First-principles data

* Hf<sub>5</sub>GaSb<sub>3</sub> in P6<sub>3</sub>/mcm, Bi<sub>Sb</sub> center, 1-in-12 replacement: HSEsol electronic DOS in a window of about ±0.4 eV centered on the Fermi energy 0.319 states/eV per atom
* Mg3Zn2 in C2/m, Cd substituting for Zn, 1 in 12: DFT-r2SCAN electronic DOS in a window of about ±0.4 eV centered on the Fermi energy 0.280 states/eV per atom
* La2Ru2GeSi in P4mm, neutral Ru interstitial, 24-atom cell: DFT-PBEsol electronic DOS in a window of about ±0.4 eV centered on the Fermi energy 0.645 states/eV per atom
* SrCaIr<sub>2</sub>Si<sub>2</sub> in P4mm, Ni<sub>Ir</sub> center, 1-in-8 replacement: DFT-r2SCAN electronic DOS in a window of about ±0.4 eV centered on the Fermi energy 0.458 states/eV per atom
* Ni<sub>4</sub>AgIn in F-43m, Au<sub>Ag</sub> center, 1-in-4 replacement: DFT-PBEsol (remark: not the ground state; doubtful) electronic DOS in a window of about ±0.4 eV centered on the Fermi energy 1.052 states/eV per atom
* La<sub>4</sub>BiAsSe<sub>2</sub> in P2/m, neutral Bi<sub>i</sub> center, 32 atoms/cell: HSE03 electronic DOS in a window of about ±0.4 eV centered on the Fermi energy 0.376 states/eV per atom
* YIrO<sub>4</sub> in P2<sub>1</sub>/c: DFT-HSE06 electronic DOS in a window of about ±0.4 eV centered on the Fermi energy 0.225 states/eV per atom
* AlIn<sub>2</sub>Sb<sub>3</sub> in Imm2: DFT-r2SCAN electronic DOS in a window of about ±0.4 eV centered on the Fermi energy 0.303 states/eV per atom
* Rh4NiZnIn2 in P4/mmm, Ag substituting for Zn, 1 in 4: DFT-r2SCAN electronic DOS in a window of about ±0.4 eV centered on the Fermi energy 0.524 states/eV per atom, spin polarization P close to the Fermi level -45.91 %, net spin magnetic moment per cell 9.337 μ_B, maximum local spin moment 1.160 μ_B
* Ag5Al3 in I4mm: MN12-L electronic DOS in a window of about ±0.4 eV centered on the Fermi energy 0.242 states/eV per atom
* LaScZn<sub>8</sub>Ga<sub>4</sub> in C2/m: DFT (LDA) electronic DOS in a window of about ±0.4 eV centered on the Fermi energy 0.322 states/eV per atom
* Ba<sub>3</sub>TaSn<sub>2</sub>O<sub>9</sub> in P4/mmm, F<sub>O</sub> center (site 4 of 4), 1-in-18 replacement: r2SCAN+SOC electronic DOS in a window of about ±0.4 eV centered on the Fermi energy 0.125 states/eV per atom
* Ca<sub>5</sub>Bi<sub>3</sub>O in Fmmm, As<sub>Bi</sub> center (9-fold site), 1-in-12 replacement: DFT-r2SCAN electronic DOS in a window of about ±0.4 eV centered on the Fermi energy 0.215 states/eV per atom
* Pd<sub>9</sub>SnPb<sub>2</sub> in P-3m1: DFT-PBEsol electronic DOS in a window of about ±0.4 eV centered on the Fermi energy 0.456 states/eV per atom, Pd<sub>3</sub>Sn–Pd<sub>3</sub>Pb mixing energy (Pm-3m endmembers as reference) 1.599 meV atom⁻¹
* protactinium diphosphide in P4/nmm, neutral Vac<sub>P</sub> center (8-fold site), 24 atoms/cell: DFT-PBEsol electronic DOS in a window of about ±0.4 eV centered on the Fermi energy 0.795 states/eV per atom
* HfZr2Rh2NiAl3 in Cm, neutral Rh vacancy, 27-atom cell: DFT-r2SCAN electronic DOS in a window of about ±0.4 eV centered on the Fermi energy 0.555 states/eV per atom
* HfPt<sub>6</sub>Ag in P4/mmm, neutral Vac<sub>Pt</sub> center (next to 4 Ag and 8 Pt), 32 atoms/cell: r2SCAN+SOC electronic DOS in a window of about ±0.4 eV centered on the Fermi energy 0.765 states/eV per atom
* LaAuGa<sub>2</sub> in R-3m, Ge<sub>Ga</sub> center, 1-in-16 replacement: r2SCAN+SOC electronic DOS in a window of about ±0.4 eV centered on the Fermi energy 0.419 states/eV per atom
* Mg<sub>2</sub>Sc<sub>6</sub>O in Fm-3m, Mn<sub>Mg</sub> center, 1-in-8 replacement: DFT-PBEsol electronic DOS in a window of about ±0.4 eV centered on the Fermi energy 1.139 states/eV per atom, spin polarization P close to the Fermi level -0.55 %, net spin magnetic moment per cell 2.133 μ_B, maximum local spin moment 3.385 μ_B
* TaIr<sub>5</sub> in Cmmm, neutral Vac<sub>Ta</sub> center, 36 atoms/cell: DFT-HSE06 electronic DOS in a window of about ±0.4 eV centered on the Fermi energy 0.547 states/eV per atom
* Ga<sub>2</sub>In<sub>2</sub>B<sub>2</sub>AsSb<sub>5</sub> in Pmm2: DFT-PBEsol electronic DOS in a window of about ±0.4 eV centered on the Fermi energy 0.069 states/eV per atom, Ga<sub>2</sub>B<sub>4</sub>AsSb<sub>5</sub>–Ga<sub>2</sub>In<sub>4</sub>AsSb<sub>5</sub> mixing energy (Pmm2 endmembers as reference) 45.64 meV atom⁻¹
* Nb<sub>2</sub>W<sub>2</sub>Se<sub>5</sub>Te<sub>3</sub> in P1, Bi<sub>Te</sub> center (site 3 of 3), 1-in-6 replacement: SCAN+rVV10 electronic DOS in a window of about ±0.4 eV centered on the Fermi energy 0.448 states/eV per atom
* In<sub>2</sub>SnBi<sub>2</sub> in C2/m: BEEF-vdW (remark: doubtful) electronic DOS in a window of about ±0.4 eV centered on the Fermi energy 0.458 states/eV per atom
* dizirconium silicide in I4/mcm: DFT-HSE06 electronic DOS in a window of about ±0.4 eV centered on the Fermi energy 0.402 states/eV per atom
* La<sub>6</sub>NSe<sub>3</sub>S<sub>2</sub> in C2/m: SCAN+rVV10 electronic DOS in a window of about ±0.4 eV centered on the Fermi energy 0.404 states/eV per atom
* LaIrCoSi<sub>2</sub> in I-4m2: DFT-HSE06 electronic DOS in a window of about ±0.4 eV centered on the Fermi energy 0.274 states/eV per atom
* Cd2SSe in I41/amd, neutral Cd interstitial, 32-atom cell: DFT-PBEsol electronic DOS in a window of about ±0.4 eV centered on the Fermi energy 0.098 states/eV per atom
* Ti<sub>3</sub>WAl<sub>2</sub>C<sub>2</sub> in P3m1, Ag<sub>Ti</sub> center (site 2 of 3), 1-in-12 replacement: DFT-PBEsol electronic DOS in a window of about ±0.4 eV centered on the Fermi energy 0.465 states/eV per atom
* Mg<sub>8</sub>LaAg<sub>4</sub> in I4/mmm, Pb<sub>Ag</sub> center, with 25% lead: r2SCAN+rVV10 electronic DOS in a window of about ±0.4 eV centered on the Fermi energy 0.391 states/eV per atom
* Au<sub>7</sub>Zn in Fm-3m, Al<sub>Zn</sub> center, 1-in-4 replacement: DFT (LDA) electronic DOS in a window of about ±0.4 eV centered on the Fermi energy 0.310 states/eV per atom
* Sc3Ni8In in P3m1: r2SCAN+rVV10 electronic DOS in a window of about ±0.4 eV centered on the Fermi energy 0.797 states/eV per atom
* SrAu3Si2 in C2/m: r2SCAN+D3(BJ)-ATM+SOC electronic DOS in a window of about ±0.4 eV centered on the Fermi energy 0.355 states/eV per atom